r2SCAN on r2SCAN+rVV10 geometries gives a free-standing (110) film of 8 cation layers cut from monoclinic (P21/c) HfO2 (with 5 H2O taken up on each face per 38 Å² cell) (remark: the same calculation in r2SCAN+rVV10 missed its lab check) a surface energy γ (mean of both faces, relative to the crystal and free H2O at 0 K) of -0.9 J m⁻² and a binding energy per adsorbed H<sub>2</sub>O relative to the pristine film (negative for favorable binding) of -1.192 eV.
PBE0-D3(BJ) predicts that the gas-phase reaction GaMe2(OCH2CF3) → GaMe2 + OCH2CF3 (remark: not checked against measurements) has a ΔH<sub>diss</sub>(298 K) of the bond of 399.3 kJ/mol and a ΔS of reaction at T = 298 K and p = 1 bar of 184 J/(mol K).
r²SCAN gives an O atom (bonded to 2 In, 1 Ga and 1 Zn; 2.53 Å from the defect) at an O vacancy holding one H (charge -1; as H on metal; the missing O was bonded to 1 In and 2 Ga; nearest metals Ga at 1.6 Å, In at 1.6 Å, Ga at 2.2 Å, In at 3.1 Å and Ga at 3.6 Å) in a-InGaZnO<sub>4</sub> model prepared by cooling at 3 K/ps (remark: such values missed their lab check; a learned potential made the glass; metals trap two of the electrons, and in HSE06 such forms are almost never as stable as charge +1) a C_Q(¹⁷O) of 2.84 MHz and a η<sub>Q</sub> of 0.47.
r²SCAN predicts that a C–C defect pair (CAl–CAl) in alpha-Al<sub>2</sub>O<sub>3</sub> in R-3c (in the q = +2 charge state) has a mean Bader charge on 2 O atoms at 4.4 Å from the defect centre of -1.67 e, a net Bader charge of one aluminum atom located 4.5 Å from the centre of the defect of 2.50 e and a mean Bader charge on 2 Al atoms at 4.6 Å from the defect centre of 2.51 e.
HSE06 at r2SCAN's lattice predicts that a H–B defect pair (H<sub>i</sub>–B<sub>Si</sub>) in beta-Si<sub>3</sub>N<sub>4</sub> (charge 0, C1 symmetry, local vibrational mode: the highest of 4, mainly a stretch of N-H) has a vibrational frequency in the harmonic approximation of 3550 cm⁻¹.
HSE gives near-interfacial V_O in an amorphous Al<sub>2</sub>O<sub>3</sub>/In<sub>3</sub>GaZn<sub>2</sub>O<sub>8</sub> bilayer, both layers amorphous (d = 0.1 Å from interface 1 into a-In<sub>3</sub>GaZn<sub>2</sub>O<sub>8</sub>, first shell 1 Al / 1 Ga / 1 In) (remark: one site in one model) a total spin magnetization in charge state 0 of 0.00 μB and a shortest Ga-In internuclear distance across the vacancy with the defect in charge state 0 of 2.71 Å.
GGA-PBEsol gives wurtzite AlN with Zn on 8.33% of the cation sites and Ti on 8.33% of the cation sites (stress-free, one quasi-random Al40Zn4Ti4N48 cell, single domain) (remark: not checked against measurements) a piezoelectric stress coefficient e<sub>33</sub> of 1.83 C/m², a piezoelectric stress coefficient e<sub>31</sub> of -0.63 C/m², a piezoelectric stress coefficient e<sub>15</sub> of -0.29 C/m² and an e<sub>31</sub>,f of -1.32 C/m².
r²SCAN predicts that a vacancy–Mg defect pair (VN–MgAl) in wurtzite AlN (global-minimum configuration found for each charge state) (remark: not checked against measurements) has a lowest principal value of the force dipole tensor at defect charge q = 0 (positive when it dilates the crystal) of 2.2 eV, an intermediate eigenvalue of the elastic dipole tensor in charge state 0 (positive for lattice expansion) of 4.0 eV and a P<sub>1</sub> in the 0 charge state (elastic dipole principal values ordered P<sub>1</sub> ≥ P<sub>2</sub> ≥ P<sub>3</sub>, positive for dilatation of the crystal) of 4.7 eV.
r²SCAN gives an O atom (bonded to 3 In and 1 Zn; 3.88 Å from the defect) at interstitial H (charge -1; as H on metal; nearest metals Zn at 1.5 Å, In at 2.2 Å, Zn at 2.5 Å, In at 2.6 Å and Zn at 2.8 Å) in amorphous In-Zn-O with In:Zn = 1:2 (remark: not checked against measurements; a learned potential made the glass; usually not the lowest form at this charge; includes a lasting rearrangement of the glass; without the cell's charged background, about 0.2 eV higher per unit of positive charge; with the core hole its sign may differ) an initial-state O 1s core-level binding energy shift relative to the O average in the defect-free film of -0.40 eV and a ΔE<sub>B</sub>(O 1s, initial state) with respect to the same site in the defect-free cell of 0.00 eV.
optB88-vdW//rev-vdW-DF2 gives Cl-precovered (9.6 nm⁻²), Al-terminated θ-CuAl<sub>2</sub>(001) with adsorbed H<sub>2</sub> (1.46 nm² of surface per periodic cell) (remark: the same calculation in rev-vdW-DF2 missed its lab check on clean surfaces; the surface itself rearranges; the layer has a lower arrangement that the search missed; may include a further rebuilding of the surface) an E<sub>ad</sub> (negative = bound) of -0.19 eV and a coverage-induced change in adsorption energy from the clean surface (positive if weaker) of -0.12 eV.
harmonic transition-state theory on RPBE//rev-vdW-DF2 gives C<sub>2</sub>H<sub>5</sub>(ads) → CH<sub>3</sub>(ads) + CH<sub>2</sub>(ads) on hexagonal MoSi<sub>2</sub>(10-11) (Si termination) a log10(k<sub>f</sub>/s⁻¹) at 200 °C of -8.7, a log10(k<sub>f</sub>/s⁻¹) at 300 °C of -4.9, a log10(k<sub>f</sub>/s⁻¹) at 400 °C of -2.2 and a log10(k<sub>rev</sub>/s⁻¹) at 300 °C, per site at unit coverages of -7.0.
r²SCAN predicts that InGaZnO<sub>4</sub> (space group R3m) doped with 3.1×10²¹ cm⁻³ Zr on 25% of the In sites (layered Ga/Zn ordering, periodically repeated neutral impurities, r2SCAN lattice of the pure host crystal, spin-orbit coupling not included) (remark: not checked against measurements; the Fermi level is uncertain) has an electron Fermi energy referenced to the conduction band edge of 1.778 eV.
LAK on r2SCAN geometries predicts that an In atom (bonded to 6 O at 2.10 to 2.30 Å) (the lower in coupling of 2 such) in amorphous In2O3 (defect-free, quenched sample 1) (remark: such values missed their lab check, which had only other elements; a learned potential made the glass) has a ¹¹⁵In quadrupole coupling C_Q (eQV_zz/h) of -212 MHz.
r²SCAN predicts that a self-supporting film (orientation (110), thickness 0.42 nm) of AlTi in P4/mmm (indices of the four-atom cell, 3 atomic layers, both faces Al-terminated, 300 K, current along [001]) (remark: not checked against measurements) has a width-normalized ballistic conductance at ΔE<sub>F</sub> = -0.2 eV of 3.95 G₀/nm, a width-normalized ballistic conductance at ΔE<sub>F</sub> = -0.1 eV of 3.13 G₀/nm, a width-normalized ballistic conductance at ΔE<sub>F</sub> = +0.1 eV of 3.10 G₀/nm and a width-normalized ballistic conductance at ΔE<sub>F</sub> = +0.2 eV of 3.10 G₀/nm.
harmonic transition-state theory on r2SCAN+rVV10//rev-vdW-DF2 predicts that CH<sub>2</sub>N* ⟶ HCN* + H* at the Ni-terminated (100) facet of δ-phase Ni<sub>2</sub>Si (lattice constants b < a < c) (remark: the same calculation in rev-vdW-DF2 missed its lab check on barriers) has a log10(k<sub>f</sub>/s⁻¹) at 200 °C of 7.0, a log10(k<sub>f</sub>/s⁻¹) at 300 °C of 8.1, a log10(k<sub>f</sub>/s⁻¹) at 400 °C of 8.8 and a log10(k<sub>rev</sub>/s⁻¹) at 300 °C, per site at unit coverages of 8.1.
r²SCAN gives the 24 Zn atoms in In-Ga-Zn oxide (amorphous, 1:3:2 metal atomic ratio) (non-defective cell, melt-quench realization 4) (remark: such values missed their lab check; a learned potential made the glass) an overall mean magnitude of the ⁶⁷Zn NMR quadrupolar coupling C_Q of 20.0 MHz, an average magnitude of C_Q(⁶⁷Zn) for the 20 Zn atoms bonded to 4 O of 20.3 MHz and an average magnitude of C_Q(⁶⁷Zn) for the 4 Zn atoms bonded to 5 O of 18.4 MHz.